DFT results

DyCu2InO4 (P-3m1)
functional: r2SCAN
nearest-neighbour Cu–O distance: 1.81 Å
nearest-neighbour In–O distance: 2.22 Å
nearest-neighbour Dy–O distance: 2.25 Å

cubic ZrCu<sub>4</sub>Ag (F-43m, no. 216)
functional: r2SCAN
abs. cross section per particle volume (small sphere in water, 400–700 nm): 16 μm²/μm³
abs. cross section per particle volume (small sphere in water, 700–1350 nm): 4.3 μm²/μm³

hexagonal TiSnS<sub>2</sub> (P6<sub>3</sub>/mmc, no. 194)
functional: r2SCAN
average Bader volume of Ti: 9.5 Å3
average Bader volume of Sn: 27.7 Å3
average Bader volume of S: 23.5 Å3

tetragonal Y<sub>2</sub>HfRh<sub>5</sub>Ga<sub>2</sub> (P4/mbm, no. 127)
functional: r2SCAN
formation enthalpy: -0.9 eV per atom

monoclinic Y<sub>4</sub>SnSeS<sub>2</sub> (P2/m, no. 10)
functional: HSE06
computed energy gap: 0.0 eV

monoclinic V<sub>6</sub>Cr<sub>2</sub>Al (C2/m, no. 12)
functional: r2SCAN
bulk modulus K: 127 GPa

trigonal SrCaRu<sub>2</sub>O<sub>8</sub> (P-3m1, no. 164)
functional: r2SCAN
in-plane (ab) hole effective mass: 7.2 m0
hole effective mass along the c axis: 21 m0

orthorhombic Y<sub>6</sub>Rh<sub>5</sub>Ir (Cmmm, no. 65)
functional: r2SCAN
CIE 1976 lightness: 73
CIELAB red-green coordinate a*: 6
CIELAB b* (+ yellow, − blue): 17
C* value in CIELAB color space: 18